Q: What does PW6B95-D3(BJ)//ωB97X-D3(BJ) give for the gas-phase reaction Si(CH3)3(NHSi(CH3)3) + Si(OH)(NH2)3 → Si(CH3)3(OSi(NH2)3) + Si(CH3)3(NH2) (second reactant: a molecular model of a silanol on nitride; surface modeled: silicon nitride) (remark: not checked against measurements)?
A: The reaction enthalpy at 298 K is -54.7 kJ/mol.

Task: estimate the rev-vdW-DF2 result for Cu(CH3N(CH3)CH2C(CH3)O)(dmap) adsorbed on Al-terminated θ-CuAl2(001) (dmap: 1-dimethylamino-2-propoxide) (remark: a bond is so stretched that an adsorbate may be little more than its pieces; some starts fell apart, so it may be short-lived).
Answer: shortest bond from adsorbate Cu to surface Cu 2.40 Å, shortest bond from adsorbate Cu to surface Al 2.47 Å, shortest bond from adsorbate O to surface Al 1.82 Å, shortest bond from adsorbate N to surface Al 2.26 Å, shortest bond from adsorbate C to surface Al 2.13 Å and longest C-C bond length within the adsorbate 1.54 Å

Task: estimate the rev-vdW-DF2//PBE0-D3(BJ) result for the gas-phase reaction Cu(Me-amd) → Cu + Me-amd (Me-amd: N,N'-dimethylacetamidinate) (remark: not checked against measurements).
Answer: reaction enthalpy at 298 K 243.7 kJ/mol

Task: estimate the r2SCAN ΔSCF on r2SCAN+rVV10 geometries result for a C atom (in C8H25HfN4; bonded to 3 H and N; C-N 1.45 Å; one of 6 alike) of reacted Hf(NMe2)4 (turned into C8H25HfN4 (with H from the slab, on Hf and O)) on hydroxylated m-HfO2(001) at a bridging OH coverage of 7.6 nm⁻² (0.95 nm⁻² coverage) (remark: not checked against measurements; other products may be lower).
Answer: core-level C 1s binding-energy shift (relative to C bonded to 3 H and N in gaseous Hf(NMe2)4) 0.05 eV, initial-state part of the C 1s shift (relative to C bonded to 3 H and N in gaseous Hf(NMe2)4) 0.96 eV and final-state (screening) part of the C 1s shift (relative to C bonded to 3 H and N in gaseous Hf(NMe2)4) -0.91 eV

Task: estimate the PBEsol + defect scattering theory result for Ge substituting for Zr in zirconium silicide ZrSi2 in Cmcm, #63 (remark: not checked against measurements).
Answer: residual resistivity in the dilute limit (averaged over directions) 20.9 μΩ cm per at.%

Q: What does GGA-PBEsol give for Ti(0001) under 3% of biaxial tension?
A: The d-band centre of top-layer Ti relative to the Fermi level is 1.00 eV.

Q: What does B2GP-PLYP-D3(BJ)//ωB97X-D3(BJ) give for the gas-phase dissociative ionization e⁻ + SiH2Et2 → SiH2Et⁺ + C2H5 + 2 e⁻ (remark: not checked against measurements)?
A: The thermochemical threshold energy at 0 K is 10.61 eV.

Q: What does RPBE on rescaled rev-vdW-DF2 geometries give for Ni in place of one Si atom 4.4 Å below the Co/Si-terminated CoSi(100) surface (remark: the same calculation in rev-vdW-DF2 missed its lab check on pure metals; the clean slab may be magnetic)?
A: The substitution energy (Ni taken from ferromagnetic solid Ni, Si returned to solid Si) is 1.55 eV.